Cu [Fm-3m, No. 225], (111) cleavage through a layer of interstitial H, H coverage 6.03 atoms nm⁻² or 1 per 3 primitive 1×1 cells, no net cell charge, cleavage through a 2.06 Å interlayer gap
functional: r²SCAN
unrelaxed cleavage energy at full separation: 2.513 J m-2